Simulation summary

Crystal  Symmetry  Theory  Remark  Volume [Å³ per atom]
Au6PdMg  No. 139  r2SCAN meta-GGA  -  17
Sn4Co3Fe  No. 229  SevenNet-0 (machine-learned potential)  -  15
Tl4SrBaS4  No. 10  BEEF-vdW  -  34
Al4Ni3CuRh4  No. 38  SevenNet-l3i5 (machine-learned potential)  -  16
Sc3InO6  No. 8  MACE-MPA-0 (machine-learned potential)  -  13
Ti5C2N3  Immm  HSE06 hybrid DFT  -  10
AlPd5CuLa2  No. 8  r2SCAN meta-GGA  -  19
Ti4PbSiN2  P2/m  r2SCAN meta-GGA  -  14
CoRh4V4  No. 139  MACE-MPA-0 (machine-learned potential)  -  13
K4Cu2SbBi  No. 38  r2SCAN meta-GGA  -  33
Cr3Pt2Au3  Cmmm  r2SCAN meta-GGA  not the ground state  16
Co5NiPt4  No. 65  EAM (force field)  -  12